Within DFT (PBEsol), the strontium gallium sulfide Sr$_{3}$Ga$_{2}$S$_{6}$ (space group I4/mmm) is found to have a bulk modulus of 57 GPa.

the actinium thallium selenide AcTlSe$_{2}$ (space group R$\bar{3}$m) was studied in DFT (PBEsol), where its lowest optical phonon at the zone centre (negative if imaginary) equals 39.76 cm⁻¹, its mean electronic relative permittivity equals 7.658, its long-wavelength refractive index (mean over directions) equals 2.767 and its birefringence (extraordinary less ordinary index) equals -0.015.

KAlSeTe (space group I2$_{1}$2$_{1}$2$_{1}$) (+3.6% [010] uniaxial strain, lateral dimensions fixed) was studied in DFT-LDA, where its calculated band gap equals 2.22 eV.

Cd2Ga2S5 (space group P-3m1) (on the lattice of Mg2Ga2S5) was studied in DD-r2SCANH, where its calculated band gap equals 2.16 eV.

Within HSE06 hybrid DFT, ordered Ba$_{0.25}$Sr$_{0.75}$Te (space group Cmmm) is found to have a calculated band gap of 2.42 eV.

Sc$_{2}$BN$_{3}$ (space group C2/m) was studied in r2SCAN meta-GGA, where its mean distance from the B site to its 6 nearest neighbours equals 2.068 Å.

Ta$_{2}$Ti$_{4}$C$_{3}$N$_{3}$ (space group P3m1) was studied in DFT (PBEsol), where its calculated band gap equals 0.00 eV.

Within r2SCAN meta-GGA, Ca2S3O3 (space group C2) is found to have a density of 2.680 g/cm³, a mean distance to the nearest neighbour of 1.858 Å, a lattice constant a of 6.831 Å, a lattice constant b of 5.964 Å, a lattice constant c of 7.403 Å and a β of the conventional cell of 112.8 °.